DFT-PBEsol run on Co3Mn2Pt3ReV3 (space group #2), (100) plane strained biaxially by +1.5%, remaining dimensions unchanged (remark: doubtful) finished: density of electronic states g(E) within roughly 0.4 eV on either side of the Fermi level = 0.874 states/eV per atom, spin polarization near the Fermi level = -4.16 %, maximum spin magnetic moment on a single atom = 2.384 Bohr magnetons, strain energy per atom = 10.30 meV/atom, mean in-plane normal stress in the tension-positive convention = 8.382 GPa
HSE12s run on Cu4NbTi4W3 (space group #2), under 2.5 GPa finished: density of electronic states g(E) within roughly 0.4 eV on either side of the Fermi level = 0.519 states/eV per atom